Q: What does ωB97M-V//ωB97X-D3(BJ) give for gaseous BClBr (name: bromochloroboron)?
A: The B 2s character of the excess-electron orbital in the relaxed anion is 42 %, the B 2p character of the excess-electron orbital in the relaxed anion is 27 %, the Br 4p character of the excess-electron orbital in the relaxed anion is 14 %, the Cl 3p character of the excess-electron orbital in the relaxed anion is 10 %, the proportion of the additional electron's orbital in the relaxed negative ion not described by the free atoms' occupied shells is 7 % and the RMS radius of the excess-electron orbital in the relaxed anion is 1.9 Å.